DFT results

YNiAl (space group Pnma), (101) facet by RPBE -> adsorption energy of whole N2 in RPBE -0.73 eV
CsNb3O8 (space group Cmcm) by r2SCAN -> mean surface energy of the equilibrium shape 0.49 J/m², share of the equilibrium shape on its main form of face 40 %, flatness of the equilibrium shape 2.23, elongation of the equilibrium shape 1.03, sphericity of the equilibrium shape 0.82, formation energy of a 5 nm particle -2.781 eV per atom
MnN (space group P4/mmm) by r²SCAN+U -> volume 11 Å³ per atom
Ta2SiC3 (space group R3m) by r2SCAN -> net magnetic moment 0.0 μB per atom
Fe3Ni4Al8 (space group Pm-3m), neutral iron vacancy, Fe-rich by r2SCAN -> formation energy 0.2 eV
MnHf2O5 (space group Cmcm) by HSE06 -> net magnetic moment 0.0 μB per atom
FeCo2Pd6 (space group P-31m) by r2SCAN -> volume 14 Å³ per atom
Co2Fe2O3N (space group Cmm2) by r2SCAN -> shear modulus 36 GPa, Young's modulus 99 GPa
CuO (space group P-1), (001) facet by r²SCAN+U+rVV10 -> ionization potential 5.5 eV [experimental value: CuO (C2/c): ionisation energy = 5.34 eV (photoemission threshold)]
rutile MoO2 by r²SCAN+U -> bulk modulus 245 GPa
TiNiSi-type LaPtSn (space group Pnma), (101) surface by RPBE -> adsorption energy of C by RPBE 3.05 eV, adsorption energy of CH3 by RPBE 0.83 eV, adsorption energy of C less that of CH3 by RPBE 2.22 eV
RbTa8C4Se8 (space group R3m), (0001) facet by BEEF-vdW, on RPBE's structures -> adsorption energy of O by BEEF-vdW 2.12 eV